First-principles data

Calculations on the sigma 9 asymmetric [11̄0] tilt boundary between the (771) and (5̄5̄7) faces of two fcc Al grains with r2SCAN yield a minimum Al-Al internuclear distance of 2.57 angstrom. Calculations on the Σ51 (551)[1-10] symmetric tilt grain boundary in CsCl-type IrAl with r2SCAN yield a distance of closest approach between Al atoms of 2.51 angstrom, a min. Al–Ir distance, d_min of 2.38 angstrom and a distance of closest approach between Ir atoms of 2.74 angstrom. Calculations on the Σ3 (445̄)/(2̄2̄7)[11̄0] asymmetric tilt interface of CsCl-structured RhAl with r2SCAN yield a minimum Al-Al internuclear distance of 2.65 angstrom, a shortest aluminum-rhodium distance of 2.45 angstrom and a minimum Rh-Rh internuclear distance of 2.73 angstrom. Calculations on the Σ21 (4-21)[11-2] symmetric tilt grain boundary in L12 Al3Sc with r2SCAN yield a minimum Al-Al internuclear distance of 2.57 angstrom, a shortest aluminum-scandium distance of 2.75 angstrom and a minimum Sc-Sc internuclear distance of 3.11 angstrom. Calculations on the Σ5 (310)[001] symmetric tilt grain boundary in CsCl-type NiAl with r2SCAN yield a minimum Al-Al internuclear distance of 2.55 angstrom, a shortest aluminum-nickel distance of 2.41 angstrom and a minimum Ni-Ni internuclear distance of 2.36 angstrom. Calculations on the Σ33 (441)[1-10] symmetric tilt grain boundary in CsCl-type RuAl with r2SCAN yield a minimum Al-Al internuclear distance of 2.51 angstrom, a shortest aluminum-ruthenium distance of 2.32 angstrom and a minimum Ru-Ru internuclear distance of 2.28 angstrom.